First-principles data

Q: What does DSH give for Ba2SrCaSeS3 (space group Pm)?
A: The calculated energy gap is 3.77 eV.

Task: estimate the r²SCAN result for a (110) film of Mn2CoZn (about 8 Å thick, with Mg for the outermost Zn).
Answer: E_vac − EF 3.58 eV

Task: estimate the PET-MAD-S 1.6 (machine-learned potential) result for Cd4HgS3Se2 (space group Imm2).
Answer: bulk elastic modulus 54 GPa

Q: What does LDA give for ordered Hf₀.₂₅Zr₀.₇₅N (space group P4/mmm, No. 123)?
A: The average DOS within approximately ±0.2 eV of the Fermi level is 0.315 states/eV per atom.

Q: What does HISS give for Co substituting for Rh in Ti5Rh3 (space group Im-3m) (1 in 12)?
A: The average DOS within approximately ±0.4 eV of the Fermi level is 0.740 states/eV per atom.

Q: What does r2SCAN+rVV10 give for a 2D sheet of PbO (plumbous oxide) (space group Pnma, No. 62) (thickness 1 layer)?
A: The mean nearest-neighbour (NN) spacing is 2.219 Å, the thickness between the outermost atoms is 2.782 Å, the a-axis length is 3.491 Å and the unit-cell edge length b is 3.535 Å.

Q: What does r²SCAN give for the (100) surface of CrRh2Co (space group I4/mmm) (7.4 Å film)?
A: The E_vac − EF is 4.60 eV.

Task: estimate the PBEsol result for HfGeO₄ (hafnium germanate) (space group P4/nbm, No. 125).
Answer: bulk elastic modulus 241 GPa
In the lab, HfGeO4 (I41/a) shows a bulk modulus of 242 GPa.

Task: estimate the r2SCAN+SOC result for a neutral Al vacancy in V4AuAlC2 (space group P-6m2) (32-atom cell).
Answer: average DOS within approximately ±0.4 eV of the Fermi level 0.600 states/eV per atom

Task: estimate the r2SCAN+D3(BJ) result for Sn₃V₂S₁₀ (space group C2/m, No. 12).
Answer: a-axis length 21.44 Å, unit-cell edge length b 3.519 Å, c-axis lattice parameter 8.591 Å, theoretical density 4.122 g/cm³, mean nearest-neighbour (NN) spacing 2.444 Å and conventional unit-cell parameter β 104.6 degrees

Task: estimate the PBEsol result for Ti2TaNbSe8 (space group Cm).
Answer: cell volume per atom 23.6 Å3/atom

Q: What does LDA give for magnesium at the aluminum position (Mg_Al) in perovskite AlTi₃C (1/8 substitution) (remark: doubtful: it includes the strain energy of another functional's geometry)?
A: The energy of substitution is 1.21 eV.

Task: estimate the PBEsol result for the (111) surface of L12 Rh₃Ta (t_film = 17.8 Å).
Answer: E_vac − EF 5.04 eV

Task: estimate the PBEsol result for zirconium at the lanthanum position (Zr_La) in Al₃Ag₂La (space group P6/mmm, No. 191) (1/9 substitution) (remark: doubtful).
Answer: energy of substitution 1.75 eV

Q: What does r²SCAN give for Ti6O (space group C2/m)?
A: The a-axis length is 5.109 Å, the unit-cell edge length b is 8.848 Å and the c-axis lattice parameter is 4.736 Å.

Task: estimate the HISS result for a neutral calcium vacancy (V_Ca) in ZnCaBaS₃ (space group Cmcm, No. 63) (36 atoms/cell) (remark: doubtful).
Answer: M_tot per cell 2 μ_B

Task: estimate the HSE06 result for cesium at the rubidium position (Cs_Rb) in NbRbCl₆ (space group R-3m, No. 166) (12.5% Cs substitution).
Answer: calculated widest band gap in the vicinity of the Fermi level 3.261 eV and calculated E_LUMO − E_HOMO 3.261 eV

Q: What does HSE06 give for a neutral indium vacancy (V_In) (site 2 of 3) in ordered In₀.₃₇₅Ga₀.₆₂₅N (space group Pm, No. 6) (supercell size: 32 atoms, reference: pure elements)?
A: The formation enthalpy is 6.01 eV.

Task: estimate the r²SCAN result for tantalum at the zirconium position (Ta_Zr) in InRhZrMg (space group F-43m, No. 216) (1/16 substitution).
Answer: a-axis length 6.595 Å, average bond length at the dopant site (8 nearest neighbors) 2.762 Å and relative change in mean atomic volume -0.224 %

Task: estimate the PBEsol result for the (110) surface of Fe₂VSc (space group P4/mmm, No. 123) (t_film = 8.2 Å).
Answer: average DOS within approximately ±0.2 eV of the Fermi level 0.988 states/eV per atom

Task: estimate the PBEsol result for the (010) surface of Nb₅Ge (space group Cmmm, No. 65) (t_film = 20.3 Å).
Answer: average DOS within approximately ±0.2 eV of the Fermi level 1.018 states/eV per atom

Q: What does HSE03 give for the (11-20) surface of AlPrH₆ (space group R-3m, No. 166) (t_film = 12.6 Å)?
A: The highest spin magnetic moment among all atomic sites is 1.890 μ_B.

Q: What does PBEsol give for PdTa (space group P4/nmm, No. 129)?
A: The average DOS within approximately ±0.2 eV of the Fermi level is 0.556 states/eV per atom and the avg. Fermi velocity vF is 4.759 10⁵ m/s.

Task: estimate the PET-OMat-S (machine-learned potential) result for Ni₂Co₇ (space group P-31m, No. 162).
Answer: cell volume per atom 10.8 Å3/atom

Q: What does HSE06 give for GaAl₁₁Cu₆Ir₆ (space group P1, No. 1) (short dopant–dopant distance)?
A: The average DOS within approximately ±0.4 eV of the Fermi level is 0.064 states/eV per atom.

Q: What does MACE-MPA-0 (machine-learned potential) give for Al substituting for Hg in BeHg3Te4 (space group P-43m) (1 in 12)?
A: The energy of substitution is -0.20 eV.

Q: What does r²SCAN give for Cu₄Ni₂Sc (space group I4/mmm, No. 139)?
A: The E_form is -0.13 eV atom⁻¹.

Task: estimate the r²SCAN result for Co₃Si₂Ge (space group P-3m1, No. 164).
Answer: spin polarisation near the Fermi level -38.64 %, shear modulus (VRH average) 72.17 GPa, Young's modulus (Voigt–Reuss–Hill average) 194.1 GPa, highest spin magnetic moment among all atomic sites 0.967 μ_B, Poisson's ratio (Voigt–Reuss–Hill average) 0.345 and polycrystalline longitudinal sound velocity 6.323 km s⁻¹

Task: estimate the PET-MAD-S 1.6 (machine-learned potential) result for the (010) surface of ZnBeSe₂ (space group Pmn2₁, No. 31) (t_film = 7.6 Å).
Answer: surface formation energy 0.47 J/m^2

Q: What does r2SCAN+rVV10 give for a neutral scandium antisite on the gallium site (Sc_Ga) (next to 5 Fe, 5 Ga and 2 Sc) in Ga₇Fe₅Sc (space group Cm, No. 8) (supercell size: 26 atoms, reference: pure elements) (remark: doubtful: it includes the strain energy of another functional's geometry)?
A: The formation enthalpy is 0.34 eV.

Q: What does HSE06 give for the (001) surface of MoSi2O6 (space group C2/c) (7.3 Å film)?
A: The calculated lowest direct bandgap is 1.084 eV.

Q: What does r2SCAN+SOC give for the (100) surface of Ba2ThS6 (space group P42/nmc) (5.5 Å film)?
A: The VBM depth below vacuum is 4.71 eV.